Simulation summary

We ran r2SCAN+rVV10 on the etch step (*O)3ZrF + HF(g) → (*O)2ZrF2···*OH (HF adding across the Zr-O back bond; Zr in place of the reacting Si atom) on α-cristobalite SiO2(101) with 4.9 single silanols per nm² (1.63 nm² cell) (remark: not checked against measurements; a lower adsorbed state, with the proton already passed, may exist) and found that its adsorption energy before reaction (negative if bound) is -0.92 eV. When the etch step (*Si)2(*SiF)SiF + HF(g) → (*Si)2SiF2 + *SiHF (HF breaking the Si-Si dimer bond) on Si(100) 2×1 with both atoms of every dimer bearing one F (cell area 1.18 nm²) is calculated with r2SCAN+rVV10 (remark: not checked against measurements), the adsorption energy before reaction (negative if bound) is -0.34 eV and the reaction energy (from the separated reactants to the product) is -1.69 eV. We ran r2SCAN+rVV10 on the reaction PH3(g) → PH2* + H* (dissociative adsorption; PH2 goes to the Ga atom and H to the As atom) at two bonded surface atoms (bare Ga and bare As) on GaAs(110) clean surface (surface supercell of 1.35 nm²) (remark: not checked against measurements) and found that its adsorption energy before reaction (negative if bound) is -0.82 eV and its reaction energy (from the separated reactants to the product) is -0.56 eV. When the reaction Zn(C2H5)2(g) + H* → ZnC2H5* + C2H6(g) (exchange with a surface group; the molecule's C atom bonds to the surface group's H atom, and the rest of the molecule stays on the surface) at a surface P atom on H-covered InP(001)-2×2 (one H on each dimer, 1.39 nm² cell) is calculated with ωB97M-V//r2SCAN+rVV10 (remark: not checked against measurements), the adsorption energy before reaction (negative if bound) is -0.79 eV, the reaction energy (from the separated reactants to the separated products) is -1.27 eV, the reaction energy (from the separated reactants to the adsorbed products, before desorption) is -1.62 eV and the desorption energy of the gaseous product is 0.35 eV. We ran rev-vdW-DF2//r2SCAN+rVV10 on the etch step H2O2(g) → H2O (near the surface, with no covalent bond to it) + O (on its neighbour Ge and the site's own Si), with the surface's Ge-Si parted (the first reaction of H2O2 near the Si-Ge dimer bond of (*Ge)2(*GeH)SiH) on Si0.5Ge0.5(100) 2×1 with a single H bonded to each dimer atom (starting geometry around one Si atom: Si-H bond of 1.49 Å, Si-Ge bonds of 2.38, 2.39 and 2.44 Å, in a cell of 1.22 nm²) (remark: not checked against measurements; one random arrangement of the alloy) and found that its adsorption energy before reaction (negative if bound) is -0.22 eV and its reaction energy (from the separated reactants to the product) is -3.95 eV. When the etch step (*Ge)3GeCl + MeOH(g) → (*Ge)3Ge(OCH3) + HCl(g) (MeOH replacing Cl) on Ge(111), with one Cl on each top Ge atom (1.25 nm² cell) is calculated with HSE06-D3(BJ)//r2SCAN+rVV10 with a ωB97M-V cluster correction (remark: not checked against measurements), the adsorption energy before reaction (negative if bound) is -0.19 eV, the reaction energy (from the separated reactants to the separated products) is 0.45 eV, the reaction energy (from the separated reactants to the adsorbed products, before desorption) is 0.27 eV and the desorption energy of the gaseous product is 0.18 eV. We ran ωB97M-V//r2SCAN+rVV10 on the reaction O-H* + AlMe2(OiPr) → O-AlMe(OiPr)* + CH4 (first ligand exchange) on amorphous Ta2O5 surface with an OH density of 4.7 nm⁻² (surface supercell of 1.27 nm²) (remark: not checked against measurements; one patch of a glass that a learned potential made) and found that its adsorption energy before reaction (negative if bound) is -2.61 eV, its reaction energy (from the separated reactants to the separated products) is -3.39 eV, its reaction energy (from the separated reactants to the adsorbed products, before desorption) is -3.68 eV and its desorption energy of the gaseous product is 0.29 eV. We ran HSE06-D3(BJ)//r2SCAN+rVV10 on the etch step (*N)2SnF2 + H2O(g) → (*N)SnF2(OH) + *NH (H2O breaking the Sn-N back bond; once the site has reacted with 1 HF; Sn in place of the reacting Si atom; the site also has a dative bond to *NH2) on β-Si3N4(0001) with 6.0 NH2 and 6.0 NH per nm² (1.50 nm² cell) (remark: not checked against measurements) and found that its adsorption energy before reaction (negative if bound) is -0.60 eV and its reaction energy (from the separated reactants to the product) is -0.28 eV.